Calculated properties

compound & symmetry & system & method & remark & work function Φ [eV] \\
\hline
Cu$_{2}$AgRu & #156 & (11$\bar{2}$0) surface plane, 6.6 Å thin film & DFT-PBEsol & - & 4.52 \\
WTa$_{2}$B$_{2}$ & - & (100) film, ca. 12 Å thick, in the ordered crystal's own setting, outermost Ta sites occupied by Mo & HSE12s & - & 4.63 \\
YCoGe2 & Cmcm & (100) surface, 6.1 Å film & DFT-PBEsol & - & 4.10 \\
Sn$_{3}$CuAuCo & #164 & (10$\bar{1}$0) surface plane, 3.5 Å thin film & DFT (LDA) & - & 4.66 \\
NiPd$_{5}$ & #123 & (1 1 0) surface plane, 7.7 Å thin film & DFT-PBEsol & - & 5.17 \\
Pt$_{2}$TaS$_{2}$Se$_{4}$ & #8 & sheet, 2-layer stack & DFT (LDA) & doubtful & 5.09 \\
SnHgCa$_{2}$ & #225 & (1 1 0) surface plane, 8.0 Å thin film & DFT-HSE06 & - & 3.38 \\
Co2AgCu & I4/mmm & (100) surface, 3.6 Å film & optB86b-vdW+SOC & - & 4.68 \\
Sc3TaNb2C6 & C2/m & (010) surface, 9.5 Å film & vdW-DF2 & - & 3.93 \\
Al$_{4}$Ir$_{3}$ & #166 & (0001) surface plane, 6.7 Å thin film & DFT (LDA) & doubtful & 4.59 \\
LaSc2Ga4 & Immm & (100) surface, 10.2 Å film & DFT-PBEsol & - & 3.79 \\
AuIr$_{2}$La$_{3}$Mg$_{3}$ & #189 & (10$\bar{1}$0) surface plane, 6.5 Å thin film & r2SCAN+SOC & - & 2.66 \\
Zn$_{3}$Pd$_{2}$Sr$_{2}$ & #12 & (0 1 0) surface plane, 10.3 Å thin film & DFT (LDA) & - & 2.61 \\
Ir$_{2}$HfSc & #139 & (1 0 0) surface plane, 8.8 Å thin film & r2SCAN+D3(BJ) & - & 4.25 \\
GaMg$_{2}$Ca$_{3}$ & #65 & (0 1 0) surface plane, 16.1 Å thin film & DFT-PBEsol & - & 3.00 \\
FeTi$_{2}$ & #139 & (1 1 0) surface plane, 8.3 Å thin film & DFT-r2SCAN & - & 4.12 \\
CoSc$_{2}$Mg$_{2}$ & #139 & (1 1 0) surface plane, 8.8 Å thin film & DFT-r2SCAN & - & 3.56 \\
Ga$_{2}$PtRhCa & #129 & (1 0 0) surface plane, 8.5 Å thin film & DFT-HSE06 & - & 4.01 \\
Fe2Al & P-3m1 & (0001) surface, 7.6 Å film & DFT-HSE06 & doubtful & 3.64 \\
AlGa$_{2}$Ta & #139 & (1 0 0) surface plane, 15.2 Å thin film & DFT-PBEsol & - & 4.31 \\
Ag$_{4}$BaSb$_{2}$ & #136 & (0 0 1) surface plane, 11.2 Å thin film & vdW-DF2 & - & 3.84 \\
Nb$_{6}$CN$_{2}$ & #162 & (10$\bar{1}$0) surface plane, 9.2 Å thin film & r2SCAN+SOC & - & 3.54 \\
Ca3Pd2Sn3 & C2/m & (010) surface, 11.5 Å film & DFT-r2SCAN & - & 4.03 \\
Ga$_{4}$PdIr$_{2}$Ba & #166 & (11$\bar{2}$0) surface plane, 6.4 Å thin film & DFT-HSE06 & - & 3.82 \\